First-principles data

Compound & Space group & System & Theory & Volume [Å³/atom] \\
\hline
CsNaLiTaS$_4$ & I-4, No. 82 & at a pressure of 3 GPa & vdW-DF3-opt2 & 24.6 \\
ordered Cd$_{0.5}$Hg$_{0.25}$Zn$_{0.25}$Se & Cm, No. 8 & - & HSE06 hybrid DFT & 27.5 \\
InAl$_3$N$_3$As & Pm, No. 6 & - & SevenNet-l3i5 (machine-learned potential) & 14.3 \\
TiNi$_6$Si$_4$ & P-6m2, No. 187 & - & DFT-LDA & 11.4 \\